Calculated properties

| Formula | Space group | Case | Functional | Result |
|---|---|---|---|---|
| PtAgSn6 | R-3 | - | r²SCAN | volume 25.2 A^3/atom |
| Y$_3$GaSe$_2$ | C2/m, monoclinic | - | r²SCAN | calculated bandgap energy 0.00 eV |
| RbAgC2 | P42/mmc | - | HSE12s | calculated E$_g$ (direct) 3.809 eV; median of the energy distribution of optical transitions 7.655 eV |
| cubic tantalum monocarbide | - | -0.8% isotropic strain within the (001) plane | GGA-PBEsol | lowest zone-center optical phonon frequency (negative if imaginary) 552.7 cm^-1 |